Simulation summary

DFT (PBEsol) gives a neutral Y-on-Ga antisite (site 2 of 2) in YSc2GaN4 in R3m (48-atom cell, from the pure elements) a defect formation enthalpy ΔHf of -2.71 eV.

MACE-MPA-0 (machine-learned potential) predicts that a neutral Au self-interstitial in trigonal CoAuIn3 in P3m1 (vs. pure elements, 30 atoms/cell) has a defect formation enthalpy ΔHf of 0.93 eV.

r2SCAN meta-GGA predicts that a neutral Pt-site vacancy (site 5 of 5) in tetragonal TiFePt14 in P4/mmm (supercell of 32 atoms) has a mean outward NN displacement Δr around the defect of -0.063 Å and a max. displacement of host atoms of 0.082 Å.

HSE06 hybrid DFT gives orthorhombic KNaPdSe2(110) in Cmc21 (14.3 Å slab) a calculated band gap of 0.16 eV.

r2SCAN+D3(BJ) predicts that Mg2SeI2 in P-3m1 has an effective mass of electrons of 0.38 m_0.

HSE06 hybrid DFT gives MgSnSb2 in I-42d a calculated largest energy gap near the Fermi level of 1.053 eV and a calculated gap between the highest occupied and lowest unoccupied levels of 1.053 eV.

DFT (PBEsol) predicts that a neutral Ir-on-Ni antisite (next to 1 Ir and 11 Ni) in IrNi8 in I4/mmm (27-atom cell, Ni-rich) has a defect formation enthalpy ΔHf of 0.06 eV.

DFT (PBEsol) predicts that tetragonal Y4Ge2N in I4/mmm (remark: without LO-TO splitting) has a highest phonon wavenumber at q = 0 (without LO–TO splitting) of 500 cm⁻¹.

r2SCAN meta-GGA gives the (100) surface of CaB2C2 in I4/mcm (10.7 Å film) a surface energy per unit area of 2.38 J/m².

r2SCAN meta-GGA gives tetragonal ScMnGe in P4/nmm (remark: doubtful) a formation enthalpy of -0.68 eV per atom.

r2SCAN+rVV10 predicts that a neutral Te self-interstitial in trigonal PtSeTe in P-3m1 (vs. pure elements, 24 atoms/cell) (remark: doubtful: it includes the strain energy of another functional's geometry) has a defect formation enthalpy ΔHf of 2.98 eV.

DD-r2SCANH gives a S atom occupying an I lattice site in orthorhombic AuI in Cmme (sublattice concentration 1/16) a calculated largest energy gap near the Fermi level of 1.556 eV, a calculated gap between the highest occupied and lowest unoccupied levels of 0.606 eV, a cell spin magnetic moment of 1 μ_B and a largest local magnetic moment (spin contribution) of 0.552 μ_B.

WC predicts that cubic Na4Br3Cl in Pm-3m (remark: doubtful: it includes the strain energy of another functional's geometry) has a mixing enthalpy with respect to Fm-3m NaCl and Fm-3m NaBr of 8.248 meV/atom.

DFT (PBEsol) predicts that orthorhombic La2Co4SiGeN2 in Amm2 has a DOS within ~0.4 eV of EF of 0.796 states/eV per atom, a near-EF spin polarization of 6.32 %, an arithmetic mean of the Voigt and Reuss shear moduli of 77.64 GPa, an aggregate Young's modulus Y (VRH) of 201.2 GPa, a maximum zone-centre phonon frequency ω_max of the modelled cell of 754.0 cm⁻¹ and a largest local magnetic moment (spin contribution) of 0.335 μ_B.

DFT (PBEsol) predicts that the (100) surface of Sr3SiO in Pnma (7.1 Å film) has a surface energy per unit area of 0.59 J/m².

HSE06 hybrid DFT predicts that monoclinic CdGa2SnO6 in C2/c has a calculated band gap of 3.31 eV.